Calculated properties

Calculations on P on O's site in ZnInGaO4 (space group R3m) (ordered model, (3 Ga + 1 Zn)-coordinated O site, charge +1, P relaxed off the site, no free-carrier scattering, 1e20 defects/cm³, 300 K, relaxation-time approximation) with r2SCAN + T-matrix and Boltzmann transport (remark: this method missed its lab check on dopants that give free carriers; the defect's scattering is probably a little low; the real, disordered material conducts heat much less well) yield a Λph at 50% cumulative κph of 240 nm. With HSE, we obtain for Si on Ga's site with added H near the interface of SiO2 on the polar faces of GaN (3.3 Å into the GaN from interface 1, the Ga face, (0001), of GaN against SiO2) (remark: one site in one model; its depth differs with its charge; not checked against measurements) a binding energy of H relative to a free H atom (positive if bound), charge state +1 before and after binding of 0.96 eV. With LDA, we obtain for the polar Pca2₁ phase of Hf₀.₅Zr₀.₅O₂ with 3.12 cat.% Zn and compensating vacancies on 1.56% of O sites (clamped to the polar phase's (111) plane at +2% biaxial strain, in its own lowest orientation, one quasi-random Zr16Hf15ZnO63 cell) (remark: not checked against measurements) a shortest edge length of the pseudo-cubic unit cell of 5.039 Å, an intermediate pseudo-cubic cell parameter of 5.053 Å and a longest cell edge in the pseudocubic setting of 5.238 Å. Calculations on vacancy-mediated aluminum diffusion in titanium disilicide (space group Cmcm) (on Si's site, paired with a vacancy of Si, axes a < c < b) with r²SCAN (remark: not checked against measurements) yield a solute–vacancy binding energy (positive = attractive) of -0.07 eV. With GGA-PBEsol, we obtain for Si diffusion along the Σ13 (510)[001] symmetric tilt grain boundary in bcc W (remark: the same calculation in r2SCAN missed its lab check; may depend on the cell's width) a migration energy of the substitutional silicon–tungsten vacancy complex along [001] of 2.27 eV and a barrier to silicon migration by an interstitial or interstitialcy mechanism along [1-50] of 5.19 eV. With transition-state theory on PBEsol with r2SCAN+rVV10's prefactor, we obtain for a single Sb adatom at a close-packed step of Al(100) (remark: the same calculation in r2SCAN+rVV10 missed its lab check on barriers) a Γ_edge per path for hops along the step foot at 25 °C of 740000 s⁻¹, a Γ_edge per path for hops along the step foot at 100 °C of 1.5e+07 s⁻¹, a Γ_edge per path for hops along the step foot at 250 °C of 4.5e+08 s⁻¹ and a Γ_edge per path for hops along the step foot at 400 °C of 3e+09 s⁻¹. Calculations on the one-electron reduction of aqueous [WCl₅(H₂O)] to [WCl₅(H₂O)]⁻ with ωB97M-V/C-PCM//B3LYP-D4 with no outer waters and a literature proton hydration energy (remark: the same calculation in ωB97M-V/SMD missed its lab check; a species may have a lower form) yield an E⁰ vs. standard hydrogen electrode of 1.35 V. With G0W0@ωB97X-D3(BJ)//ωB97X-D3(BJ), we obtain for gaseous ScCl2(OiPr) (name: dichloro(isopropoxo)scandium) (remark: not checked against measurements) a negative of the energy of occupied level 1 relative to vacuum, counted from the highest, degenerate levels grouped of 10.9 eV, a negative of the energy of occupied level 2 relative to vacuum, counted from the highest, degenerate levels grouped of 11.2 eV, a negative of the energy of occupied level 3 relative to vacuum, counted from the highest, degenerate levels grouped of 11.5 eV, a negative of the energy of occupied level 4 relative to vacuum, counted from the highest, degenerate levels grouped of 11.6 eV, a negative of the energy of occupied level 5 relative to vacuum, counted from the highest, degenerate levels grouped of 11.7 eV and a negative of the energy of occupied level 6 relative to vacuum, counted from the highest, degenerate levels grouped of 12.2 eV. With r²SCAN, we obtain for an O atom (bonded to 3 In; 3.81 Å from the defect) at an O vacancy holding one H (charge +1; as H on metal; the missing O was bonded to 4 In; nearest metals In at 2.0 Å, In at 2.2 Å, In at 2.4 Å, In at 2.6 Å and In at 3.3 Å) in amorphous In-Ga oxide (In:Ga = 3:1) (remark: such values missed their lab check; a learned potential made the glass) an oxygen-17 quadrupolar coupling C_Q of 4.61 MHz and an asymmetry parameter η of the electric field gradient tensor of 0.54. Calculations on an O atom (bonded to Mo; accepting an H bond from O; one of 2 alike) of intact adsorbed MoO2Cl2 on (111) facet of MgO, hydroxylated to 13.1 bridging OH per nm² (coverage 1.09 per nm²) with r2SCAN ΔSCF on r2SCAN+rVV10 geometries (remark: its lab check passed, but had no case like this; a bond of the surface opens; less sure, as electrons probably drifted into a level that the hole pulls down) yield a binding energy Eb of the oxygen 1s level with respect to the vacuum level of the surface without adsorbates (calibrated to one measured line) of 534.30 eV, an O 1s binding energy shift relative to the substrate peak of 2.07 eV and a relaxation contribution to the O 1s chemical shift with respect to the substrate peak of -1.13 eV. Calculations on CH₃N(C)CH₂CH(CH₃)O(ads) → CH₃N(C)CH₂C(CH₃)O(ads) + H(ads) on the Ni(111) surface with rev-vdW-DF2 yield a breaking C-H bond distance at the TS of 1.59 Å, a ν‡ (magnitude of the imaginary frequency, fixed slab) of 923 cm-1, a q_Bader(ads) at the TS of -0.71 e and a ZPE(TS) − ZPE(reactant state) of -0.21 eV. With HSE06 on r2SCAN+rVV10 geometries, we obtain for the polar Pca2₁ phase of ZrO₂ with 3.12 cat.% Be and compensating vacancies on 1.56% of O sites ((001) film at 0% biaxial strain, one quasi-random Zr31BeO63 cell, lowest unconstrained path found for polarization reversal in 32 formula units) a computed band gap Eg (at the transition state) of 5.6 eV.